DFT results

Calculations on Ir(acac)(CO)$_{2}$(ads) → Ir(CH$_{3}$C(O)CC(CH$_{3}$)O)(CO)$_{2}$(ads) + H(ads) on Ir(111) at a preadsorbed Al coverage of 11.2 nm⁻² (1.61 nm² cell, acac: acetylacetonate) with RPBE//rev-vdW-DF2 (remark: the surface itself rearranges; a bond is so stretched that an adsorbate may be little more than its pieces; the layer rearranges into a higher form than its reference, and a lower one may exist; it may split as it lands; the barrier may be far too high, as the path may not begin at the reactant's lowest pose; the search may have missed a lower arrangement of the layer; the barrier may be too low, as DFT didn't follow the whole path) yield an E$_{a}$ from the adsorbed reactant of 1.74 eV.

Calculations on SiHCl$_{3}$* → SiHCl$_{2}$* + Cl* on Co/Si-terminated CoSi(100) with 4.3 preadsorbed PF$_{3}$ per nm² (1.17 nm² surface supercell) with RPBE//rev-vdW-DF2 (remark: an adsorbed state may be short-lived; the saddle has no imaginary mode on a rigid slab; an earlier saddle may be higher; the reactant is unbound in this method, so this means little) yield an E$_{a}$ from the adsorbed reactant of 2.57 eV.

Calculations on the reaction Hf(NH3)Cl2* → Hf(HCl)(NH2)Cl* on Hf/N-terminated HfN(100) with optB88-vdW//rev-vdW-DF2 (remark: the same calculation in rev-vdW-DF2 missed its lab check; only an estimate, as no saddle converged) yield an E$_{a}$ from the adsorbed reactant of 1.63 eV.

With r²SCAN+rVV10//rev-vdW-DF2, we obtain for the reaction CH2CC* → CHCC* + H* on Al-terminated NiAl(100) (remark: the same calculation in rev-vdW-DF2 missed its lab check) an E$_{a}$ from the adsorbed reactant of 1.57 eV.